DFT results

LaLuO3 [P3m1]
functional: SevenNet-0 (machine-learned potential)
remark: doubtful: the cell is unstable against strain in DFT
elastic constant C11: 182.6 GPa
elastic constant C12: 151.6 GPa
elastic constant C13: 75.34 GPa
elastic constant C33: 143.7 GPa
elastic constant C44: 54.07 GPa